SrTe3 (space group P-421m) by r2SCAN → directional harmonic mean hole mass ⟨1/mh*⟩⁻¹ 0.865 m_0, Hill-averaged shear modulus GH 17.69 GPa, Hill-averaged Young's modulus 44.30 GPa, C11 49.34 GPa, C12 30.53 GPa
PdSi (space group C2/m), on the lattice of NiSi by N12 → density of states N(E) averaged over approximately EF ± 0.2 eV 0.247 states/eV per atom
Ta₄IrRhAl₆ (space group P3̄m1, #164) by r2SCAN → mass density 10.73 g/cm^3, avg. NN distance rNN 2.621 Å, a-axis length 5.137 Å, cell parameter along the c axis 7.997 Å, ⟨dNN⟩ (Ta site, 16-fold coordination) 2.997 Å
V₄Pd₃Pt (space group Fmm2, #42) by AM05 (remark: doubtful: it includes the strain energy of another functional's geometry) → E_f -0.29 eV/atom
ZrTi₃S₈ (space group R3̄m, #166) by r2SCAN+D3(BJ) → E_f -1.63 eV/atom
KSc₂NbO₆ (space group R3, #146) by r2SCAN (remark: doubtful) → directional harmonic mean hole mass ⟨1/mh*⟩⁻¹ 2.021 m_0
wurtzstannite copper cadmium germanium sulfide, -1.6% axial strain in the [001] direction by HSE06 → maximum first-shell S–neighbour separation r_max 2.559 Å, average strain perpendicular to the loading direction 0.505 %
MnNbGaC (space group P-6m2) by r2SCAN → E_f -0.36 eV/atom
Ag3AlS4 (space group I-42m) by MACE-MPA-0 (machine-learned potential) → lowest optical phonon frequency at Γ (imaginary shown as negative) 45.21 cm^-1
InGaAl₈As₄P₆ (space group Pm, #6), (001) in-plane biaxial strain of -0.75% by WC → calculated smallest valence-to-conduction band gap at the same k-point 1.206 eV
MoW2Se3Te3 (space group P3m1), at 2 GPa by rev-vdW-DF2 → atomic volume 22.0 Å3/atom
Cd2Pb2Sb3P (space group C2), on the lattice of Cd2Ge2Sb3P by PBEsol → density of states N(E) averaged over approximately EF ± 0.2 eV 0.482 states/eV per atom
Hg₂SnSiAs₄ (space group I4̄2m, #121) by PBEsol → density of states N(E) averaged over approximately EF ± 0.2 eV 0.139 states/eV per atom
NbW2S3Te3 (space group Cm), +1.2% biaxial strain in the (100) plane by optB88-vdW → density of states N(E) averaged over approximately EF ± 0.2 eV 0.375 states/eV per atom
P₂WO₆ (space group C2/m, #12) by PBEsol (remark: doubtful) → effective mass of electrons 0.65 m_0
Cd₃Hg₂S₄Se (space group Imm2, #44) by r2SCAN → mass density 7.394 g/cm^3, avg. NN distance rNN 2.737 Å, a-axis length 3.901 Å, lattice constant b 5.553 Å, cell parameter along the c axis 19.61 Å, ⟨dNN⟩ (Hg site, 6-fold coordination) 2.780 Å
CaSc₂HfO₆ (space group P4/mmm, #123) by PBEsol → effective mass of electrons 0.58 m_0
MgIn₂SeSTe₂ (space group P1, #1), P1 ordering, 67% unlike pairs by PBE0+SOC → calculated energy gap 2.48 eV
MgSiAsP (space group Cc, #9), P1 ordering, 67% unlike pairs by HSE06 → mass density 2.991 g/cm^3, avg. NN distance rNN 2.347 Å
diiron triselenide (space group R3̄, #148) by PBEsol → magnetic moment 0.37 Bohr magnetons per atom
silver tetracyanoborate (space group P4̄3m, #215), +1.6% (001) biaxial strain, out-of-plane dimension fixed by HSE06 → calculated energy gap 6.15 eV
Pd₂AgCu₂In (space group P6̄m2, #187) by HSE06 → calculated energy gap 0.00 eV
Ca₂MnSe₃ (space group Cmcm, #63), nonmagnetic calculation by HSE06 → calculated energy gap 0.00 eV
Mo2SSe3 (space group P-1) by r2SCAN+rVV10 → atomic volume 20.7 Å3/atom